Relaxed structures from a DFT study of interstitial Ag at the Zn core of the 30° Shockley partial in ZnS (F-43m)

They can include metastable forms and reference structures, such as a clean host or a free molecule. Learned potentials proposed many of the starting structures, and made any amorphous part.

The defect in the perfect supercell (AgS288Zn288, charge +1), relaxed in r2SCAN:
577
Lattice="19.8046 -18.672 0 19.8046 18.672 0 0 0 15.2456" pbc="T T T"
S 19.813 -16.334 0.002
Zn 22.017 -15.556 0.002
S 15.406 -13.215 0.001
S 22.006 -13.224 0.001
Zn 17.61 -12.438 0.003
Zn 24.208 -12.45 0.002
S 11.002 -10.107 0.001
S 17.604 -10.109 0.001
S 24.202 -10.116 0.001
Zn 13.203 -9.33 0.001
Zn 19.805 -9.333 0.001
Zn 26.401 -9.346 0.002
S 13.202 -7 0.001
S 19.802 -7.001 0.001
S 26.398 -7.008 0.001
Zn 8.802 -6.221 0.001
Zn 15.403 -6.222 0.001
Zn 22 -6.226 0.001
Zn 28.595 -6.25 0.008
S 8.802 -3.888 0
S 15.402 -3.89 0.001
S 21.999 -3.892 0.001
S 28.577 -3.904 0.003
S 35.23 -3.905 0.023
Zn 4.407 -3.111 0.001
Zn 11.003 -3.112 0.001
Zn 17.601 -3.113 0.001
Zn 24.193 -3.114 0.003
S 4.406 -0.777 0.002
S 11.003 -0.779 0
S 17.601 -0.78 0
S 24.194 -0.78 0.001
S 37.445 -0.78 0.021
Zn 0.04 0.006 0.012
Zn 6.608 0 0.001
Zn 13.203 -0.003 0
Zn 19.798 -0.001 0
Zn 26.379 0.011 0.008
S 6.603 2.333 0.001
S 13.204 2.331 0.001
S 19.803 2.332 0
S 26.401 2.337 0.001
S 33.011 2.367 0.003
Zn 8.805 3.107 0.001
Zn 15.404 3.105 0
Zn 22 3.113 0
Zn 28.588 3.134 0.009
Zn 35.228 3.133 0.008
S 8.802 5.442 0.001
S 15.406 5.44 0.001
S 22.005 5.446 -0.001
S 28.604 5.458 0.001
Zn 11.003 6.21 0.002
Zn 17.605 6.218 0
Zn 24.202 6.228 0
Zn 30.804 6.237 0.003
S 11.002 8.548 0.002
S 17.606 8.554 0.001
S 24.206 8.559 0
Zn 13.211 9.296 0.012
Zn 19.807 9.332 0.001
Zn 26.404 9.342 0
S 13.217 11.637 0.021
S 19.807 11.668 0.001
S 26.406 11.674 0
Zn 15.419 12.422 0.005
Zn 22.01 12.447 0
S 22.009 14.781 0.001
Zn 17.634 15.555 0.005
Zn 30.758 -3.184 0.082
S 30.737 -0.729 0.119
Zn 33.059 0.071 0.083
Zn 18.715 -15.555 1.908
S 18.705 -13.225 1.907
S 25.307 -13.226 1.907
Zn 14.305 -12.438 1.909
Zn 20.908 -12.446 1.907
S 14.303 -10.11 1.907
S 20.903 -10.114 1.906
S 27.506 -10.116 1.907
Zn 9.901 -9.328 1.907
Zn 16.504 -9.332 1.907
Zn 23.103 -9.339 1.907
S 9.902 -6.998 1.906
S 16.502 -7.001 1.907
S 23.101 -7.004 1.907
S 29.706 -7.008 1.908
Zn 31.907 -6.252 1.917
Zn 12.103 -6.221 1.906
Zn 18.702 -6.224 1.907
Zn 25.298 -6.23 1.909
S 5.503 -3.888 1.906
S 12.102 -3.889 1.906
S 18.701 -3.892 1.906
S 25.295 -3.894 1.908
S 31.922 -3.906 1.929
Zn 7.705 -3.111 1.906
Zn 14.302 -3.113 1.906
Zn 20.898 -3.113 1.907
Zn 27.485 -3.117 1.922
Zn 34.122 -3.122 1.921
S 1.117 -0.78 1.916
S 7.705 -0.777 1.907
S 14.302 -0.78 1.906
S 20.897 -0.78 1.905
S 27.47 -0.78 1.92
S 34.127 -0.787 1.93
Zn 3.318 0.002 1.91
Zn 9.905 -0.001 1.906
Zn 16.501 -0.003 1.905
Zn 23.09 0.002 1.906
Zn 36.334 0.009 1.917
S 3.306 2.335 1.908
S 9.904 2.333 1.907
S 16.504 2.33 1.906
S 23.102 2.334 1.905
S 36.313 2.336 1.908
S 29.695 2.369 1.92
Zn 5.507 3.112 1.907
Zn 12.105 3.106 1.907
Zn 18.702 3.109 1.905
Zn 25.295 3.119 1.908
Zn 31.904 3.134 1.922
S 12.104 5.441 1.908
S 18.705 5.443 1.905
S 25.304 5.449 1.905
S 31.906 5.457 1.909
Zn 7.703 6.219 1.907
Zn 14.307 6.207 1.91
Zn 20.904 6.223 1.905
Zn 27.499 6.237 1.907
S 14.311 8.543 1.916
S 20.906 8.557 1.906
S 27.505 8.566 1.905
Zn 9.902 9.323 1.908
Zn 16.511 9.323 1.909
Zn 23.106 9.337 1.905
S 16.512 11.661 1.912
S 23.107 11.67 1.905
Zn 18.714 12.441 1.909
Zn 25.307 12.451 1.905
S 18.715 14.778 1.911
Zn 20.919 15.558 1.909
Zn 29.615 0.065 2.045
S 19.808 -16.338 3.813
Zn 22.012 -15.558 3.813
S 15.403 -13.225 3.812
S 22.005 -13.226 3.812
Zn 17.607 -12.445 3.813
Zn 24.207 -12.449 3.813
S 11.001 -10.107 3.813
S 17.603 -10.114 3.812
S 24.205 -10.114 3.812
Zn 13.203 -9.33 3.813
Zn 19.803 -9.336 3.812
Zn 26.404 -9.341 3.813
S 13.202 -7 3.812
S 19.802 -7.004 3.812
S 26.405 -7.003 3.812
Zn 8.802 -6.22 3.812
Zn 15.402 -6.223 3.812
Zn 22 -6.227 3.813
Zn 28.602 -6.232 3.815
S 8.803 -3.888 3.812
S 15.401 -3.891 3.812
S 21.998 -3.893 3.812
S 28.604 -3.892 3.814
S 35.218 -3.897 3.816
Zn 4.409 -3.111 3.813
Zn 11.003 -3.111 3.812
Zn 17.6 -3.114 3.812
Zn 24.192 -3.115 3.815
Zn 30.798 -3.119 3.826
S 4.409 -0.778 3.815
S 11.004 -0.778 3.812
S 17.599 -0.781 3.811
S 24.186 -0.781 3.815
S 30.811 -0.781 3.832
S 37.42 -0.781 3.817
Zn 0.014 0.002 3.816
Zn 6.61 0.001 3.813
Zn 13.204 -0.003 3.812
Zn 19.795 -0.001 3.81
Zn 26.37 0.008 3.827
Zn 33.01 0.011 3.827
S 6.605 2.335 3.813
S 13.205 2.331 3.812
S 19.802 2.332 3.811
S 26.398 2.339 3.815
S 33.008 2.337 3.814
Zn 8.806 3.11 3.813
Zn 15.405 3.104 3.813
Zn 21.998 3.114 3.81
Zn 28.586 3.143 3.828
Zn 35.213 3.119 3.815
S 8.803 5.446 3.813
S 15.408 5.438 3.814
S 22.004 5.446 3.81
S 28.601 5.466 3.816
Zn 11.004 6.217 3.813
Zn 17.607 6.217 3.812
Zn 24.201 6.229 3.81
Zn 30.804 6.237 3.815
S 11.004 8.555 3.813
S 17.609 8.553 3.814
S 24.206 8.56 3.811
Zn 13.206 9.322 3.816
Zn 19.809 9.331 3.813
Zn 26.403 9.345 3.81
S 13.21 11.661 3.817
S 19.81 11.666 3.813
S 26.406 11.675 3.811
Zn 15.411 12.436 3.815
Zn 22.012 12.446 3.812
S 22.012 14.78 3.813
Zn 17.617 15.557 3.814
Zn 18.711 -15.557 5.718
S 18.704 -13.226 5.718
S 25.307 -13.226 5.718
Zn 14.303 -12.443 5.717
Zn 20.907 -12.447 5.718
S 14.302 -10.113 5.718
S 20.904 -10.114 5.717
S 27.507 -10.115 5.718
Zn 9.9 -9.327 5.717
Zn 16.503 -9.334 5.717
Zn 23.104 -9.338 5.717
S 9.902 -6.997 5.718
S 16.502 -7.003 5.718
S 23.104 -7.003 5.717
S 29.708 -7.005 5.717
Zn 12.102 -6.221 5.718
Zn 18.701 -6.226 5.717
Zn 25.301 -6.227 5.717
Zn 31.908 -6.236 5.718
S 5.505 -3.888 5.718
S 12.102 -3.889 5.718
S 18.699 -3.893 5.718
S 25.301 -3.891 5.717
S 31.914 -3.897 5.717
Zn 7.706 -3.11 5.718
Zn 14.302 -3.113 5.718
Zn 20.896 -3.114 5.717
Zn 27.494 -3.111 5.717
Zn 34.114 -3.116 5.716
S 1.109 -0.78 5.718
S 7.707 -0.777 5.718
S 14.302 -0.78 5.718
S 20.892 -0.781 5.717
S 27.497 -0.776 5.717
S 34.116 -0.782 5.717
Zn 3.311 0.002 5.718
Zn 9.907 0 5.718
Zn 16.501 -0.005 5.717
Zn 23.082 0.003 5.717
Zn 29.689 0.012 5.716
Zn 36.319 0.003 5.718
S 3.304 2.335 5.718
S 9.905 2.334 5.718
S 16.505 2.329 5.718
S 23.098 2.335 5.717
S 29.701 2.342 5.717
S 36.311 2.334 5.717
Zn 5.506 3.112 5.718
Zn 12.105 3.108 5.718
Zn 18.703 3.108 5.717
Zn 25.29 3.122 5.717
Zn 31.902 3.123 5.717
S 12.105 5.444 5.718
S 18.707 5.442 5.717
S 25.301 5.452 5.717
S 31.906 5.45 5.717
Zn 7.703 6.221 5.718
Zn 14.306 6.214 5.718
Zn 20.905 6.222 5.717
Zn 27.494 6.245 5.718
S 14.309 8.551 5.718
S 20.908 8.556 5.718
S 27.503 8.572 5.718
Zn 9.902 9.328 5.718
Zn 16.509 9.327 5.718
Zn 23.107 9.336 5.718
S 16.511 11.664 5.717
S 23.109 11.669 5.718
Zn 18.712 12.442 5.717
Zn 25.308 12.451 5.718
S 18.713 14.778 5.717
Zn 20.916 15.559 5.717
S 19.808 -16.338 7.623
Zn 22.011 -15.558 7.623
S 15.403 -13.225 7.623
S 22.005 -13.226 7.623
Zn 17.607 -12.445 7.623
Zn 24.207 -12.449 7.623
S 11.001 -10.107 7.622
S 17.603 -10.114 7.623
S 24.205 -10.114 7.623
Zn 13.203 -9.33 7.622
Zn 19.803 -9.336 7.622
Zn 26.404 -9.341 7.623
S 13.202 -7 7.623
S 19.802 -7.004 7.623
S 26.405 -7.003 7.623
Zn 8.802 -6.22 7.624
Zn 15.402 -6.223 7.623
Zn 22 -6.227 7.622
Zn 28.602 -6.232 7.62
S 8.803 -3.888 7.624
S 15.401 -3.891 7.623
S 21.998 -3.893 7.622
S 28.604 -3.892 7.62
S 35.218 -3.897 7.617
Zn 4.409 -3.111 7.623
Zn 11.003 -3.111 7.624
Zn 17.6 -3.114 7.623
Zn 24.192 -3.115 7.62
Zn 30.798 -3.118 7.607
S 4.409 -0.778 7.621
S 11.004 -0.778 7.623
S 17.599 -0.781 7.624
S 24.186 -0.78 7.619
S 30.811 -0.781 7.601
S 37.42 -0.781 7.619
Zn 0.014 0.002 7.62
Zn 6.61 0.001 7.623
Zn 13.204 -0.003 7.623
Zn 19.795 -0.001 7.624
Zn 26.37 0.008 7.607
Zn 33.01 0.011 7.608
S 6.605 2.335 7.623
S 13.205 2.331 7.623
S 19.802 2.332 7.624
S 26.398 2.339 7.619
S 33.008 2.337 7.62
Zn 8.806 3.11 7.623
Zn 15.405 3.104 7.622
Zn 21.998 3.114 7.624
Zn 28.586 3.143 7.607
Zn 35.213 3.119 7.62
S 8.803 5.446 7.623
S 15.408 5.438 7.621
S 22.004 5.446 7.624
S 28.601 5.465 7.619
Zn 11.004 6.217 7.623
Zn 17.607 6.217 7.622
Zn 24.2 6.229 7.624
Zn 30.804 6.237 7.62
S 11.004 8.555 7.623
S 17.609 8.552 7.622
S 24.206 8.56 7.625
Zn 13.206 9.322 7.621
Zn 19.809 9.332 7.623
Zn 26.403 9.345 7.625
S 13.21 11.66 7.619
S 19.81 11.666 7.622
S 26.406 11.675 7.624
Zn 15.411 12.437 7.62
Zn 22.012 12.446 7.623
S 22.012 14.78 7.621
Zn 17.617 15.557 7.619
Zn 29.616 0.064 9.39
Zn 18.715 -15.555 9.528
S 18.705 -13.225 9.529
S 25.307 -13.226 9.529
Zn 14.305 -12.438 9.526
Zn 20.908 -12.446 9.528
S 14.303 -10.11 9.528
S 20.903 -10.114 9.528
S 27.506 -10.116 9.529
Zn 9.901 -9.328 9.528
Zn 16.504 -9.332 9.527
Zn 23.103 -9.338 9.528
S 9.902 -6.998 9.529
S 16.502 -7.001 9.528
S 23.101 -7.004 9.528
S 29.706 -7.008 9.527
Zn 31.907 -6.252 9.518
Zn 12.103 -6.221 9.529
Zn 18.702 -6.224 9.528
Zn 25.298 -6.23 9.526
S 5.503 -3.888 9.529
S 12.102 -3.889 9.529
S 18.701 -3.892 9.529
S 25.295 -3.893 9.526
S 31.922 -3.906 9.505
Zn 7.705 -3.111 9.529
Zn 14.302 -3.113 9.529
Zn 20.898 -3.114 9.528
Zn 27.485 -3.117 9.512
Zn 34.122 -3.121 9.513
S 1.117 -0.78 9.52
S 7.705 -0.777 9.529
S 14.302 -0.78 9.529
S 20.897 -0.78 9.529
S 27.47 -0.779 9.514
S 34.128 -0.786 9.505
Zn 3.318 0.003 9.526
Zn 9.905 -0.002 9.529
Zn 16.501 -0.003 9.529
Zn 23.09 0.002 9.527
Zn 36.334 0.009 9.518
S 3.305 2.335 9.528
S 9.904 2.333 9.529
S 16.504 2.33 9.529
S 23.102 2.334 9.529
S 36.313 2.336 9.527
S 29.696 2.369 9.514
Zn 5.507 3.112 9.528
Zn 12.105 3.106 9.528
Zn 18.702 3.109 9.529
Zn 25.295 3.119 9.526
Zn 31.904 3.133 9.512
S 12.104 5.441 9.528
S 18.705 5.443 9.529
S 25.304 5.449 9.529
S 31.906 5.457 9.526
Zn 7.703 6.219 9.529
Zn 14.307 6.207 9.525
Zn 20.904 6.223 9.529
Zn 27.499 6.237 9.528
S 14.311 8.543 9.521
S 20.906 8.557 9.53
S 27.505 8.566 9.53
Zn 9.902 9.323 9.528
Zn 16.51 9.323 9.527
Zn 23.106 9.337 9.53
S 16.512 11.661 9.523
S 23.107 11.67 9.53
Zn 18.714 12.441 9.526
Zn 25.307 12.451 9.53
S 18.715 14.778 9.523
Zn 20.919 15.558 9.526
S 30.738 -0.729 11.314
S 19.813 -16.334 11.434
Zn 22.017 -15.556 11.434
S 15.406 -13.215 11.434
S 22.006 -13.224 11.434
Zn 17.61 -12.438 11.433
Zn 24.208 -12.45 11.434
S 11.002 -10.107 11.434
S 17.604 -10.109 11.434
S 24.202 -10.116 11.434
Zn 13.203 -9.33 11.434
Zn 19.805 -9.333 11.434
Zn 26.401 -9.346 11.433
S 13.202 -6.999 11.435
S 19.802 -7.001 11.434
S 26.398 -7.008 11.434
Zn 8.802 -6.221 11.435
Zn 15.403 -6.222 11.434
Zn 22.001 -6.226 11.434
Zn 28.595 -6.249 11.427
S 8.802 -3.888 11.435
S 15.402 -3.89 11.435
S 21.999 -3.892 11.434
S 28.577 -3.904 11.431
S 35.23 -3.905 11.411
Zn 30.759 -3.184 11.352
Zn 4.407 -3.111 11.435
Zn 11.003 -3.112 11.435
Zn 17.601 -3.113 11.435
Zn 24.193 -3.114 11.432
S 4.406 -0.777 11.434
S 11.003 -0.779 11.435
S 17.601 -0.78 11.435
S 24.194 -0.78 11.433
S 37.445 -0.78 11.414
Zn 0.041 0.006 11.425
Zn 6.608 0 11.435
Zn 13.203 -0.003 11.435
Zn 19.798 -0.001 11.435
Zn 26.379 0.01 11.425
Zn 33.06 0.071 11.352
S 6.603 2.333 11.434
S 13.204 2.331 11.435
S 19.803 2.332 11.435
S 26.401 2.337 11.433
S 33.01 2.367 11.431
Zn 8.805 3.107 11.434
Zn 15.404 3.105 11.435
Zn 22 3.113 11.434
Zn 28.588 3.135 11.426
Zn 35.228 3.132 11.427
S 8.802 5.442 11.434
S 15.406 5.44 11.434
S 22.005 5.446 11.435
S 28.604 5.458 11.433
Zn 11.003 6.21 11.433
Zn 17.605 6.218 11.434
Zn 24.202 6.228 11.434
Zn 30.804 6.237 11.432
S 11.002 8.548 11.434
S 17.606 8.554 11.435
S 24.206 8.559 11.435
Zn 13.211 9.297 11.425
Zn 19.807 9.332 11.435
Zn 26.404 9.342 11.435
S 13.217 11.637 11.415
S 19.807 11.668 11.434
S 26.406 11.674 11.435
Zn 15.419 12.421 11.429
Zn 22.01 12.447 11.435
S 22.009 14.782 11.434
Zn 17.635 15.555 11.429
Zn 18.736 -15.535 13.341
S 18.711 -13.21 13.341
S 25.303 -13.23 13.341
Zn 14.307 -12.436 13.34
Zn 20.915 -12.439 13.341
S 14.303 -10.108 13.34
S 20.905 -10.109 13.34
S 27.495 -10.127 13.341
Zn 9.901 -9.329 13.34
Zn 16.505 -9.331 13.34
Zn 23.105 -9.336 13.34
S 9.902 -6.999 13.341
S 16.503 -7 13.34
S 23.101 -7.002 13.34
S 29.683 -7.034 13.34
Zn 31.908 -6.415 13.341
Zn 12.103 -6.221 13.34
Zn 18.702 -6.223 13.34
Zn 25.298 -6.231 13.34
S 31.909 -4.045 13.34
S 5.502 -3.889 13.341
S 12.102 -3.889 13.341
S 18.701 -3.891 13.34
S 25.294 -3.894 13.34
Zn 34.211 -3.183 13.339
Zn 7.704 -3.111 13.341
Zn 14.302 -3.113 13.341
Zn 20.898 -3.113 13.34
Zn 27.482 -3.12 13.34
Ag 31.917 -1.56 13.34
S 1.111 -0.777 13.341
S 7.704 -0.778 13.341
S 14.302 -0.779 13.34
S 20.899 -0.78 13.34
S 27.475 -0.785 13.339
S 34.256 -0.727 13.34
Zn 3.315 0.002 13.341
Zn 9.905 -0.002 13.34
Zn 16.501 -0.003 13.34
Zn 23.093 0.002 13.34
Zn 29.608 0.07 13.34
Zn 36.491 0.063 13.341
S 3.304 2.334 13.341
S 9.903 2.332 13.341
S 16.504 2.331 13.34
S 23.103 2.334 13.34
S 29.703 2.367 13.34
S 36.33 2.367 13.34
Zn 5.506 3.109 13.341
Zn 12.104 3.105 13.341
Zn 18.702 3.11 13.34
Zn 25.295 3.119 13.339
Zn 31.907 3.138 13.34
S 12.104 5.441 13.341
S 18.705 5.444 13.34
S 25.305 5.449 13.34
S 31.907 5.459 13.34
Zn 7.699 6.21 13.341
Zn 14.306 6.209 13.34
Zn 20.903 6.223 13.34
Zn 27.5 6.236 13.34
S 14.306 8.547 13.341
S 20.905 8.557 13.341
S 27.506 8.564 13.341
Zn 9.89 9.297 13.341
Zn 16.507 9.323 13.341
Zn 23.105 9.337 13.341
S 16.509 11.663 13.34
S 23.106 11.67 13.34
Zn 18.714 12.441 13.34
Zn 25.307 12.451 13.34
S 18.712 14.779 13.34
Zn 20.918 15.56 13.34
